Calculated properties

We ran MS0 on Ag2CuSbTe4 in Cmmm (remark: doubtful: the cell and its end members may not have kept one structure) and found that its alloy formation enthalpy from the C2/m parent compounds Ag3SbTe4 and Cu3SbTe4 is 0.484 meV per atom.